{"compound": "Hf3BSe3", "space_group": "P21/m", "system": "(010) surface, 8.9 Å film", "method": "HSE06 hybrid DFT", "DOS near E_F (about ±0.2 eV) [states/eV per atom]": 0.239}
{"compound": "CaHg2(11-20) surface", "space_group": "P6/mmm, No. 191", "system": "film 9.8 angstroms in thickness", "method": "r²SCAN+D3(BJ)-ATM+SOC", "remark": "doubtful", "DOS near E_F (about ±0.2 eV) [states/eV per atom]": 0.630}
{"compound": "YFe2Ge2(100) surface", "space_group": "I4/mmm, No. 139", "system": "film 7.9 angstroms in thickness", "method": "HISS", "DOS near E_F (about ±0.2 eV) [states/eV per atom]": 0.253, "spin polarization P close to the Fermi level [%]": 23.67, "largest local magnetic moment (spin contribution) [μB]": 2.829}
{"compound": "Sc3ZnAl2", "space_group": "P4/mmm", "method": "DFT-LDA", "DOS near E_F (about ±0.2 eV) [states/eV per atom]": 0.546}
{"compound": "HfTaSi", "system": "(100)-oriented film, ≈11-Å-thick layer with the outermost Ta substituted by Mo, indices in the ordered crystal's lattice basis", "method": "HSE06 hybrid DFT", "DOS near E_F (about ±0.2 eV) [states/eV per atom]": 0.500}
{"compound": "Fe2Co2Pd", "system": "(101)-oriented film, ≈11-Å-thick layer with the outermost Co substituted by Ir, indices in the ordered crystal's lattice basis", "method": "DFT-LDA", "DOS near E_F (about ±0.2 eV) [states/eV per atom]": 0.912, "spin polarization P close to the Fermi level [%]": -32.21, "largest local magnetic moment (spin contribution) [μB]": 3.087}
{"compound": "Y5Sc4Rh4(101) surface", "space_group": "I4/m, No. 87", "system": "film 11.8 angstroms in thickness", "method": "HISS", "DOS near E_F (about ±0.2 eV) [states/eV per atom]": 0.549}
{"compound": "SrPt2SnAs(010) surface", "space_group": "P21/m, No. 11", "system": "film 4.5 angstroms in thickness", "method": "HSE06 hybrid DFT", "DOS near E_F (about ±0.2 eV) [states/eV per atom]": 0.237}
{"compound": "PtPdTe4", "system": "(110)-oriented film, approximately 12 Å thick, indexed in the unit cell of the ordered structure", "method": "r2SCAN meta-GGA", "DOS near E_F (about ±0.2 eV) [states/eV per atom]": 0.459}
{"compound": "SbSe", "space_group": "C2/m, No. 12", "method": "r²SCAN+rVV10", "DOS near E_F (about ±0.2 eV) [states/eV per atom]": 0.076}
{"compound": "Ca4Al2N", "system": "(110)-oriented film, ≈8-Å-thick layer with the outermost Ca substituted by Sr, indices in the ordered crystal's lattice basis", "method": "r2SCAN meta-GGA", "DOS near E_F (about ±0.2 eV) [states/eV per atom]": 0.418}
{"compound": "Pt4B(0001) surface", "space_group": "R-3m, No. 166", "system": "film 21.0 angstroms in thickness", "method": "DFT (PBEsol)", "DOS near E_F (about ±0.2 eV) [states/eV per atom]": 0.712}
{"compound": "NbRh", "system": "(101)-oriented film, ~11 Å thick, outermost Nb replaced by V", "method": "r2SCAN meta-GGA", "DOS near E_F (about ±0.2 eV) [states/eV per atom]": 0.773, "spin polarization P close to the Fermi level [%]": 7.54, "largest local magnetic moment (spin contribution) [μB]": 2.040}
{"compound": "Rh8Pd", "space_group": "I4/mmm, No. 139", "method": "MVS", "DOS near E_F (about ±0.2 eV) [states/eV per atom]": 1.544}
{"compound": "EuGa", "space_group": "C2/m", "method": "HISS", "DOS near E_F (about ±0.2 eV) [states/eV per atom]": 0.448, "spin polarization P close to the Fermi level [%]": 5.05, "largest local magnetic moment (spin contribution) [μB]": 6.980}
{"compound": "Ti5Co4Al", "space_group": "P4/mmm, No. 123", "method": "r2SCAN meta-GGA", "remark": "doubtful: it relaxed to a cell whose proportions differ from the given one's by over 8%", "DOS near E_F (about ±0.2 eV) [states/eV per atom]": 0.567, "spin polarization P close to the Fermi level [%]": 60.92, "largest local magnetic moment (spin contribution) [μB]": 1.476}